DFT results

Compound  Case  Theory  Remark  Result
cubic diamond (C)  vacancy (VC), spin state with total moment 1 μB for defect charge +1 and 0 μB for defect charge 0  r2SCAN meta-GGA  the spin is unsure; may be a broken-symmetry spin state  configuration coordinate displacement ΔQ for the +1/0 transition 0.31 amu^½ Å; maximum displacement of any atom between the q = +1 and q = 0 geometries 0.03 Å
aqueous oxidation of the Si-Si bond of Si(OH)-Si at a corner of a ten-atom cage cut from silicon and capped with H, as on a (111) face (a cluster model of silicon) by H2O2  microsolvated by 3 additional H2O, c(etchant) = 1 mol/L, oxidation in multiple steps  ωB97M-V/SMD//B3LYP-D4  this method missed its lab check  gas-phase electronic energy component of the Gibbs free energy of activation at 25 °C -22.5 kJ mol⁻¹; implicit solvation contribution to the free energy barrier at 25 °C 55.6 kJ mol⁻¹; ZPE part of the Gibbs barrier (25 °C) 2.6 kJ mol⁻¹; thermal enthalpy term ΔH‡_therm of the Gibbs energy of activation at 25 °C -0.7 kJ mol⁻¹; entropy correction (-TΔS) to the Gibbs activation energy at 25 °C 57.4 kJ mol⁻¹
amorphous InGaZnO4 of low density (5.53 g/cm³)  O atom (bonded to 1 In, 1 Ga and 1 Zn; 2.81 Å from the defect) at an O vacancy (charge 0; the missing O was bonded to 1 In and 2 Ga; nearest metals Ga at 1.6 Å, In at 1.7 Å, Ga at 2.5 Å, Zn at 3.0 Å and Ga at 3.5 Å)  r2SCAN meta-GGA  such values missed their lab check; a learned potential made the glass  C_Q (e²qQ/h) of ¹⁷O -4.28 MHz; quadrupolar asymmetry 0.63
clean Ge(001)-2×1  reaction GeCl2(g) → GeCl2* (addition to dangling bonds; the Ge atom bridges the two sites) at neighbouring atoms of two dimers in one row (bare Ge and bare Ge), 2.56 nm² cell  RPBE//r2SCAN+rVV10  not checked against measurements  reaction energy from separated reactants to product -0.66 eV